{"formula": "amorphous InGaZnO₄ generated with a cooling rate of 270 K/ps", "case": "O atom (bonded to 2 Ga and 1 Zn at 1.86 to 1.94 Å), defect-free, melt-quenched sample 2", "xc": "HSE06 on r²SCAN geometries", "remark": "such values missed their lab check; a learned potential made the glass", "quadrupole coupling C_Q of ¹⁷O [MHz]": 5.56}